DFT results

We ran r²SCAN on Nb5Pb (space group Cmmm) ((010) biaxial strain, ε = +1%) and found that its longest distance from Pb to its first shell of neighbours is 3.533 Å and its strain normal to the (010) plane is -1.005 %.